Calculated properties

ωB97M-V/SMD//B3LYP-D4 run on first intermediate of Si–O bond scission in SiF3-OSiH3 (SiO2 cluster model) by HF in water, 6 further explicit waters, etchant at 1 mol/L, associative path; at this point: adduct finished: Si-O Wiberg bond order (bond to the leaving group) = 0.68, intrinsic atomic orbital charge on the central Si = 2.04 e, intrinsic atomic orbital charge on the leaving O = -1.02 e
ωB97M-V/SMD//B3LYP-D4 run on sixth transition state in the aqueous cleavage of the Si-O bond of SiF3-OAl(OH)3⁻ (a cluster model of a silicate of Al) by water, 3 further explicit waters, in pure water, associative path; at this point: Si-O breaks finished: Si-O Wiberg bond order (bond to the leaving group) = 0.11, intrinsic atomic orbital charge on the central Si = 1.98 e, intrinsic atomic orbital charge on the leaving O = -0.94 e
ωB97M-V/SMD//B3LYP-D4 run on TS3 structure on the aqueous-phase pathway for Si–O scission of Si(OSiH3)(OH)F-OSiH3 (a molecular model of SiO2) by the H2F3⁻ anion, 3 further explicit waters, etchant at 1 mol/L, associative path; at this point: Si-O breaks finished: Si-O Wiberg bond order (bond to the leaving group) = 0.21, intrinsic atomic orbital charge on the central Si = 2.00 e, intrinsic atomic orbital charge on the leaving O = -0.88 e
ωB97M-V/SMD//B3LYP-D4 run on second intermediate in the aqueous cleavage of the Si-O bond of SiF3-OTi(OH)3 (a cluster model of a silicate of Ti) by water (helped by H3PO4), 3 further explicit waters, etchant at 1 mol/L, associative path; at this point: adduct finished: Si-O Wiberg bond order (bond to the leaving group) = 0.67, intrinsic atomic orbital charge on the central Si = 2.00 e, intrinsic atomic orbital charge on the leaving O = -0.80 e
ωB97M-V/SMD//B3LYP-D4 run on second intermediate in the aqueous cleavage of the Si-O bond of Si(OH)3-OSn(OH)3 (a cluster model of a silicate of Sn) by HF, 3 further explicit waters, etchant at 1 mol/L, associative path; at this point: adduct finished: Si-O Wiberg bond order (bond to the leaving group) = 0.46, intrinsic atomic orbital charge on the central Si = 1.93 e, intrinsic atomic orbital charge on the leaving O = -0.85 e, Si-F Wiberg bond order (new bond) = 0.51
ωB97M-V/SMD//B3LYP-D4 run on third transition state in the aqueous cleavage of the Si-O bond of Si(CF3)(OH)2-OSiH3 (a cluster model of a low-k film or a silane's monolayer) by water (helped by H3PO4), 3 further explicit waters, etchant at 1 mol/L, associative path; at this point: H transfer finished: Si-O Wiberg bond order (bond to the leaving group) = 0.43, intrinsic atomic orbital charge on the central Si = 1.73 e, intrinsic atomic orbital charge on the leaving O = -0.90 e
ωB97M-V/SMD//B3LYP-D4 run on second intermediate in the aqueous cleavage of the Si-O bond of Si(CH3)(OH)2-OSiH3 (a cluster model of a low-k organosilicate) by HF, 4 further explicit waters, etchant at 1 mol/L, associative path; at this point: adduct finished: Si-O Wiberg bond order (bond to the leaving group) = 0.33, intrinsic atomic orbital charge on the central Si = 1.84 e, intrinsic atomic orbital charge on the leaving O = -0.86 e, Si-F Wiberg bond order (new bond) = 0.52
ωB97M-V/SMD//B3LYP-D4 run on the third intermediate in the aqueous cleavage of the Si-O bond of SiF3-OSi(OH)3 (a cluster model of SiO2) by HF, 6 further explicit waters, etchant at 1 mol/L, associative path; at this point: adduct finished: Si-O Wiberg bond order (bond to the leaving group) = 0.39, intrinsic atomic orbital charge on the central Si = 1.99 e, intrinsic atomic orbital charge on the leaving O = -0.86 e
ωB97M-V/SMD//B3LYP-D4 run on the third transition state in the aqueous cleavage of the Si-O bond of Si(OSiH3)2Cl-OSiH3 (a cluster model of SiO2) by water (helped by H3PO4), 3 further explicit waters, etchant at 1 mol/L, associative path; at this point: Si-O breaks finished: Si-O Wiberg bond order (bond to the leaving group) = 0.19, intrinsic atomic orbital charge on the central Si = 1.76 e, intrinsic atomic orbital charge on the leaving O = -0.87 e
ωB97M-V/SMD//B3LYP-D4 run on transition state 2 for aqueous-phase rupture of the Si–O bond by H₂O in a Si(OH)2F-OSiH3 cluster representing SiO2, 2 further explicit waters, in pure water, associative path; at this point: H transfer finished: Si-O Wiberg bond order (bond to the leaving group) = 0.55, intrinsic atomic orbital charge on the central Si = 1.92 e, intrinsic atomic orbital charge on the leaving O = -1.03 e
ωB97M-V/SMD//B3LYP-D4 run on second transition state in the aqueous cleavage of the Si-O bond of Si(OSi(OH)3)(OH)2-OSi(OH)3 (a cluster model of SiO2) by water (helped by H3PO4), 3 further explicit waters, etchant at 1 mol/L, associative path; at this point: Si-O breaks and 2 H transfers finished: Si-O Wiberg bond order (bond to the leaving group) = 0.36, intrinsic atomic orbital charge on the central Si = 1.90 e, intrinsic atomic orbital charge on the leaving O = -0.86 e
ωB97M-V/SMD//B3LYP-D4 run on TS3 structure on the aqueous-phase pathway for Si–O scission of Si(OSiH3)F2-OSiH3 (a molecular model of SiO2) by the OH⁻ anion, 6 further explicit waters, etchant at 1 mol/L, associative path; at this point: 2 H transfers finished: Si-O Wiberg bond order (bond to the leaving group) = 0.49, intrinsic atomic orbital charge on the central Si = 1.86 e, intrinsic atomic orbital charge on the leaving O = -0.99 e
ωB97M-V/SMD//B3LYP-D4 run on second transition state in the aqueous cleavage of the Si-O bond of Si(C2H5)(CH3)2-OSiH3 (a cluster model of a silylated oxide or low-k film) by OH⁻, 3 further explicit waters, etchant at 1 mol/L, associative path; at this point: Si-O breaks finished: Si-O Wiberg bond order (bond to the leaving group) = 0.23, intrinsic atomic orbital charge on the central Si = 1.50 e, intrinsic atomic orbital charge on the leaving O = -1.05 e
ωB97M-V/SMD//B3LYP-D4 run on the intermediate in the aqueous cleavage of the Si-O bond of Si(OH)3-OGa(OH)2(H2O) (a cluster model of a silicate of Ga) by H3PO4, 3 further explicit waters, etchant at 1 mol/L, associative path; at this point: adduct finished: Si-O Wiberg bond order (bond to the leaving group) = 0.43